Calculated properties

Q: What does HSE06 hybrid DFT give for wurtzite magnesium selenide (P6_3mc) (temperature: 300)?
A: The lattice thermal conductivity in its best direction at 300 K by the Boltzmann equation in HSE06 is 26.36 W/(m K), the mean lattice thermal conductivity with one isotope of each element at 300 K by the Boltzmann equation in HSE06 is 25.82 W/(m K), the share of the heat-carrying phonons' scattering that is by four-phonon collisions at 300 K by the Boltzmann equation in HSE06 is 18.0 %, the free path beyond which half of the heat is carried at 300 K by the Boltzmann equation in HSE06 is 85.3 nm, the lattice thermal conductivity along a at 300 K by the Boltzmann equation in HSE06 is 22.23 W/(m K) and the lattice thermal conductivity along b at 300 K by the Boltzmann equation in HSE06 is 22.23 W/(m K).

Q: What does HSE06 hybrid DFT give for FeSbTe (P2_1/c)?
A: The computed band gap is 0.73 eV.